DFT results

DFT-HSE06 gives C<sub>4</sub>H<sub>4</sub>N<sub>8</sub> [No. 14] a calculated smallest direct gap of 4.26 eV.
DFT-HSE06 gives SnHgRb<sub>2</sub>Se<sub>4</sub> [No. 121] a calculated smallest direct gap of 2.44 eV.